Computed values

Na₂BiNbO₆ (R3, no. 146) by PBEsol (remark: doubtful) => length of lattice vector c 13.85 Å
Pb₂ZrSnO₆ (P4mm, no. 99), cell parameters taken from Pb₂ZrTiO₆ by PBEsol => lowest zone-center optical phonon frequency (negative if imaginary) -122.5 cm⁻¹, ε∞ (isotropic average) 6.101, directionally averaged long-wavelength refractive index 2.470, Δn (ne − no) -0.100
LiRuN (P63mc), +1.6% biaxial strain in the (0001) plane by PBEsol (remark: without LO-TO splitting) => top zone-centre optical mode 625 cm⁻¹
Na₂Ta₂O₃S₃ (R3, no. 146) by SevenNet-l3i5 (machine-learned potential) => average volume per atom 16.7 Å^3/atom
Ba₂S₃ (I4₁md, no. 109) by PBE+D3 => formation energy per atom -1.78 eV/atom
Se (C2/m, no. 12), pressure: 1.5 GPa by PBE+D3(BJ) => ρ_calc 6.081 g/cc, average nearest-neighbor distance ⟨dNN⟩ 2.659 Å, shortest interatomic distance involving Se 2.645 Å [experiment: Se (γ) at ambient pressure: density = 4.82 g/cm³]
W₂VGeSi₅ (Cm, no. 8) by PBE => formation energy per atom -0.30 eV/atom
Na₂Zn₂CSe (P4mm, no. 99), ε_[110] = +3%, uniaxial by WC => calculated electronic band gap 0.44 eV